1T-tin(IV) sulfide, 2D sheet, 5 layers by PBE+D3(BJ) → cleavage energy Ecl 0.34 J/m^2
BN (P-6m2), sheet, 1 layer by rVV10 → cleavage energy Ecl 0.42 J/m^2
monoclinic Mo₂S₃Te (Cm), 2D sheet, 2 layers by PBE+D3(BJ) → cleavage energy Ecl 0.56 J/m^2
rhombohedral ScSbSe₂Te (R3m), 2D sheet, 2 layers by PBE+D3(BJ) → cleavage energy Ecl 0.56 J/m^2
ZnI2O6 (P3), sheet, 2 layers by SevenNet-l3i5+D3(BJ) (machine-learned potential) → cleavage energy Ecl 0.89 J/m^2
hexagonal tantalum diselenide (TaSe₂) (P6₃/mmc), 2D sheet, 4 layers by PBE+D3(BJ) → cleavage energy Ecl 0.57 J/m^2
δ-gallium(II) selenide, 2D sheet, 3 layers by SevenNet-0+D3(BJ) (machine-learned potential) → cleavage energy Ecl 0.32 J/m^2
monoclinic NbMoS₄ (Cm), 2D sheet, 2 layers by rVV10 → cleavage energy Ecl 0.53 J/m^2